First-principles data

Si₂Cl₆ adsorbed on Si-terminated TaSi₂(10-12) precovered with 7.9 Cl per nm², 1.53 nm² cell
functional: rev-vdW-DF2
remark: the surface itself rearranges; the layer rearranges into a lower form than its reference; an adsorbed state may be short-lived; may include a further rebuilding of the surface
net Bader charge on the adsorbate: 0.00 e
work function change on adsorption: -0.02 eV
highest harmonic wavenumber of the adsorbate: 594 cm-1

diamond-cubic Ge (No. 227), Cr interstitial (Crᵢ), at the measured lattice, charge +1, spin 5/2, about Td symmetry, nucleus: Ge with 4 Ge at 2.45 Å, 6.19 Å from the atom with the most spin, mean of 12 alike
functional: DD-PBE0 on HSE06 geometries
net spin on the atom (in its Voronoi cell): 0.004 electrons

dissociation of adsorbed AlI₃ into AlI₂* and I* on the Al/Ni-terminated (110) surface of NiAl at a Cp precoverage of 3.7 nm⁻², 1.64 nm² cell
functional: rev-vdW-DF2
remark: this method missed its lab check on clean surfaces' barriers; an adsorbed state may be short-lived; it may split as it lands; the barrier may be too high, as the path starts above the reactants' lowest state; the saddle has no imaginary mode on a rigid slab
activation barrier from the adsorbed reactant: 1.57 eV

tetragonal BaTiO3 (P4mm), interstitial Pd
functional: r2SCAN with HSE06 band edges
remark: the perfect host is probably unstable at 0 K; a lower state may be missing; a further charge may be stable
highest stable charge: 4 e
lowest stable charge: 0.00 e

a single W adatom at a close-packed step of Ta(110)
functional: transition-state theory on r2SCAN+rVV10 with PBEsol's prefactor
remark: this method missed its lab check on barriers; the program warned about an electronic state; the slab's magnetism may be an artefact
rate per path of hopping on the terrace (25 °C): 0.52 s⁻¹
rate per path of hopping on the terrace (100 °C): 170 s⁻¹
rate per path of hopping on the terrace (250 °C): 130000 s⁻¹
rate per path of hopping on the terrace (400 °C): 5.2e+06 s⁻¹

amorphous Ga-Zn-O with Ga:Zn = 5:1, O atom (bonded to 1 Ga and 2 Zn at 1.80 to 1.95 Å), defect-free, quenched sample 5
functional: LAK on r2SCAN geometries
remark: such values missed their lab check; a learned potential made the glass
quadrupole coupling C_Q of ¹⁷O: 4.88 MHz

Ge(OH)F₂-OSiH₃ + HF + H₃O⁺ reaction (aqueous, Ge-O cleavage, SiGe oxide cluster model), 3 further explicit waters, etchant at 1 mol/L, its parts already together, associative path
functional: ωB97M-V/SMD//B3LYP-D4
remark: this method missed its lab check
electronic energy of the third intermediate relative to the separated reactants (adduct): -92.4 kJ/mol
electronic energy of the fourth transition state relative to the separated reactants (Ge-O breaks): -50.9 kJ/mol
electronic energy of the product complex relative to the separated reactants: -96.4 kJ/mol

bare Mo(110), band of the symmetric C-H stretch of CH3 bonded to three Mo (one mode per cell) at the reacting site after the step AlMe3 → AlMe2* + Me*, 1.1 nm² cell
functional: r2SCAN+rVV10
remark: such values missed their lab check in r2SCAN+rVV10; the product may have lower forms
harmonic wavenumber: 2748 cm-1
anharmonic wavenumber (Morse estimate): 2604 cm-1
harmonic wavenumber with D in place of H: 1978 cm-1